MACE-MPA-0 (machine-learned potential) predicts that the (010) surface of Ge₂NPO (No. 9) (9.3 Å thick film) has a γ_surf of 0.7 J m⁻².
r2SCAN+rVV10 predicts that the (101) surface of La-Pd-Cd compound La₂Pd₂Cd (No. 127) (3.5 Å thick film) (remark: doubtful: it includes the strain energy of another functional's geometry) has a γ_surf of 1.2 J m⁻².
EAM (force field) gives the (112̄0) surface of hcp aluminum (No. 194) (8.5 Å thick film) a γ_surf of 0.8 J m⁻². In experiments on Al (fcc, Fm-3m), the mean surface energy is 1.169 J/m² (polycrystal, ultrasonic measurement).
DFT-LDA predicts that the (100) surface of ZrO2 (P42/nmc) (3.6 Å film) (remark: doubtful: it includes the strain energy of another functional's geometry) has a γ_surf of 1.2 J m⁻². In experiments on ZrO2 (tetragonal, P42/nmc), the mean surface energy is 0.9 J/m² (powder, nanostructure, surface enthalpy, nanocrystalline, area from XRD crystallite size, oxide melt solution calorimetry).
DFT-LDA predicts that the (101̄0) surface of WZ gallium(III) arsenide (17.5 Å thick film) (remark: doubtful: it includes the strain energy of another functional's geometry) has a γ_surf of 0.7 J m⁻². In experiments on GaAs (F-43m), the surface energy is 0.73 J/m² (single crystal, (110) face, indentation bend fracture).
DFT (PBE) predicts that the (112̄0) surface of TaSiC₂ (No. 156) (8.0 Å thick film) (remark: doubtful: it includes the strain energy of another functional's geometry) has a γ_surf of 2.0 J m⁻².
DFT (PBEsol) predicts that the (0001) surface of hcp iron (No. 194) (9.5 Å thick film) (remark: doubtful: it includes the strain energy of another functional's geometry) has a γ_surf of 3.4 J m⁻². In experiments on Fe (phase not stated), the mean surface energy is 1.95 J/m² (crystal-vapor).
PBEsol+D3(BJ) gives the (100) surface of Al2BN3 (Cmc21) (13.4 Å film) (remark: doubtful: it includes the strain energy of another functional's geometry) a γ_surf of 3.3 J m⁻².
DFT (PBEsol) gives the (100) surface of ordered PbS₀.₅Se₀.₅ (No. 31) (8.6 Å thick film) a γ_surf of 0.3 J m⁻².
TPSS predicts that the (010) surface of In₃PAs₂ (No. 44) (19.2 Å thick film) (remark: doubtful: it includes the strain energy of another functional's geometry) has a γ_surf of 0.4 J m⁻².
PET-OMAD-S (machine-learned potential) predicts that the (112̄0) surface of PtPdSbI (No. 156) (6.3 Å thick film) has a γ_surf of 0.4 J m⁻².
PET-OMat-S (machine-learned potential) predicts that the (001) surface of rock-salt niobium monocarbide (No. 225) (11.2 Å thick film) has a γ_surf of 1.1 J m⁻². As measured, NbC (Fm-3m) has a mean surface energy of 2.35 J/m².
SevenNet-0 (machine-learned potential) predicts that the (001) surface of Au3Cd2 (C2/m) (9.5 Å film) has a γ_surf of 0.6 J m⁻².
PET-OMat-S (machine-learned potential) gives the (101̄0) surface of CSi₂ (No. 164) (5.5 Å thick film) a γ_surf of 1.4 J m⁻².
PET-OMat-S (machine-learned potential) gives the (101̄0) surface of NiAs-type nickel antimonide (3.4 Å thick film) a γ_surf of 0.8 J m⁻².
MEAM (force field) predicts that the (311) surface of Co-Cu compound CoCu₂ (No. 225) (4.9 Å thick film) has a γ_surf of 0.5 J m⁻².
DFT (PBEsol) gives the (100) surface of MoTiGeSi₃ (No. 5) (4.1 Å thick film) a γ_surf of 1.8 J m⁻².
RPBE predicts that the (010) surface of TiMo (Cmmm) (21.0 Å film) (remark: doubtful: it includes the strain energy of another functional's geometry) has a γ_surf of 2.0 J m⁻².
SCAN gives the (112̄0) surface of InLiAsCl (No. 160) (8.4 Å thick film) (remark: doubtful: it includes the strain energy of another functional's geometry) a γ_surf of 0.4 J m⁻².
SevenNet-l3i5 (machine-learned potential) predicts that the (110) surface of bcc niobium metal (13.9 Å thick film) has a γ_surf of 2.0 J m⁻². Experimentally, Nb (Im-3m) has a mean surface energy of 2.1 J/m² (high temperature, printed temperature unit doubtful).
PBEsol+D3(BJ) predicts that the (112̄0) surface of Ga₂AlSb₃ (gallium aluminum antimonide) (No. 156) (6.5 Å thick film) (remark: doubtful: it includes the strain energy of another functional's geometry) has a γ_surf of 0.9 J m⁻².
LDA (VWN) predicts that the (111) surface of Pd (Fm-3m) (13.4 Å film) (remark: doubtful: it includes the strain energy of another functional's geometry) has a γ_surf of 2.0 J m⁻². Experiment gives Pd (fcc, Fm-3m) a mean surface energy of 2.1 J/m².
DFT (PBE) predicts that the (001) surface of MgHf2O5 (Cmcm) (5.2 Å film) (remark: doubtful: it includes the strain energy of another functional's geometry) has a γ_surf of 1.8 J m⁻².
r2SCAN+rVV10 predicts that the (100) surface of MgHg₂Te₃ (magnesium mercury telluride) (No. 119) (9.2 Å thick film) (remark: doubtful: it includes the strain energy of another functional's geometry) has a γ_surf of 0.3 J m⁻².